[rigid-ion Morse (force field)] Si2GeO6 (C2), +1.6% biaxial strain in the (010) plane: cell volume per atom = 14 Å3/atom
[DFT-PBE] tetragonal Ba2Hf2N3F3 (P4mm): density = 6.938 g/cm3, mean distance to the closest neighbouring atom = 2.238 Å, a-axis lattice constant = 4.262 Å, c-axis length = 9.625 Å, d_avg (Hf site to first-shell neighbours) = 2.122 Å
[DFT (r2SCAN)] Cs2SnGeCl6 (Pm): cell volume per atom = 35 Å3/atom
[DFT-PBEsol] orthorhombic Nb3WO8 (Immm), ε_[010] = -1%, uniaxial: a-axis lattice constant = 5.689 Å, unit cell dimension b = 6.897 Å, c-axis length = 6.984 Å, density = 7.156 g/cm3, mean distance to the closest neighbouring atom = 1.992 Å, minimum first-shell distance around Nb = 1.980 Å
[DFT-PBEsol] trigonal Ge3Si3N8 (P31c): harmonic average of the effective mass of holes over crystal directions = 1.390 m0
[DFT-PBEsol] cubic Ru2FeV (Fm-3m): density of states N(E) averaged over approximately EF ± 0.2 eV = 0.940 states/eV per atom, average band velocity magnitude at EF = 3.018 10⁵ m/s, DOS spin polarization near EF = -6.47 %, G_VRH = 108.5 GPa, VRH-averaged elastic modulus E = 284.7 GPa, elastic stiffness constant C11 = 360.2 GPa
[DFT (r2SCAN)] orthorhombic manganese silicon nitride (MnSiN2) (Pna2_1): magnetization M = 0.0 μ_B/atom
[MACE-MPA-0 (machine-learned potential)] cubic TiGeO4 (F-43m), in the SiGeO4 lattice (remark: without LO-TO splitting): highest-frequency Γ mode without LO–TO splitting = 1285 1/cm